{"compound": "Co8Ni4P5", "space_group": "I4/m", "method": "PBE", "E_form [eV atom⁻¹]": -0.48}
{"compound": "TiGaGe", "space_group": "I41/amd", "system": "spin polarization neglected", "method": "r²SCAN", "E_form [eV atom⁻¹]": -0.45}
{"compound": "Rh5B", "space_group": "Cmcm", "method": "r²SCAN", "E_form [eV atom⁻¹]": -0.10}
{"compound": "VFeNiZn", "space_group": "F-43m", "method": "r²SCAN", "E_form [eV atom⁻¹]": -0.09}
{"compound": "In2ZrBr6", "space_group": "P4/mnc", "method": "r2SCAN+rVV10", "E_form [eV atom⁻¹]": -1.24}
{"compound": "ZrZn", "space_group": "Pm-3m", "method": "r2SCAN+rVV10", "E_form [eV atom⁻¹]": -0.33}
{"compound": "LaRh2Sb2", "space_group": "P4/nmm", "method": "r²SCAN", "E_form [eV atom⁻¹]": -0.94}
{"compound": "La2NiRhO6", "space_group": "P21/c", "method": "HSE06", "E_form [eV atom⁻¹]": -2.37}
{"compound": "KNb2MoF6", "space_group": "R-3m", "method": "r2SCAN+U", "E_form [eV atom⁻¹]": -2.14}
{"compound": "KB2H7", "space_group": "P21212", "method": "PBE", "E_form [eV atom⁻¹]": -0.25}
{"compound": "KLi2Be3P3", "space_group": "C2/m", "method": "r²SCAN", "E_form [eV atom⁻¹]": -0.58}
{"compound": "LaPd2Ga", "space_group": "Cmcm", "method": "PBE", "E_form [eV atom⁻¹]": -0.82}
{"compound": "LaNiReO6", "space_group": "P21/m", "method": "r2SCAN+U", "E_form [eV atom⁻¹]": -2.34}
{"compound": "AgCrTiS4", "space_group": "I212121", "method": "r²SCAN", "E_form [eV atom⁻¹]": -1.06}
{"compound": "NaRuO2", "space_group": "P-1", "system": "spin polarization neglected", "method": "r²SCAN", "E_form [eV atom⁻¹]": -1.33}
{"compound": "CaY2Ni2Si4", "space_group": "I41/amd", "method": "r²SCAN", "E_form [eV atom⁻¹]": -0.73}